{"compound": "wolframite-type ScTaO4", "method": "DFT-PBE", "static dielectric constant κ": 25}